DFT results

When a C atom (in C2H6HfO2; bonded to 3 H and O; 0.9 Å above the adsorbate-free surface's top heavy atom) of the adsorbed product of the step O-H* + O-Hf(OMe)3* → (O)2Hf(OMe)2* + MeOH (earlier: Hf(OMe)4 monomer binds at O-H and loses OMe as MeOH) on OH-terminated amorphous SiO₂ (4.1 OH nm⁻²) (at a coverage of 0.69/nm²) is calculated with r2SCAN on r2SCAN+rVV10 geometries (remark: one small patch, and a learned potential made the glass; the surface is metastable, as it has a lower form; the product may have lower forms), the C Bader charge (ground state) is 0.61 e, the Bader charge of C with the core hole (hole charge included) is -0.54 e and the ΔN_Bader of the adsorbate (core-hole state minus ground state, overestimates charge transfer) is 0.12.